Computed values

Within r²SCAN, Rh3Si in No. 62 is found to have a net spin moment of 0.00 Bohr magnetons per atom.
VSeI in No. 164 was studied in r²SCAN+rVV10, where its net spin moment equals 0.00 Bohr magnetons per atom.
Within r²SCAN, Ti2Ni2Sr4O11 in No. 139 is found to have a net spin moment of 0.00 Bohr magnetons per atom.
Sn2CrKO6 in No. 10 was studied in r²SCAN+U (remark: the magnetic order is undecided), where its net spin moment equals 0.00 Bohr magnetons per atom.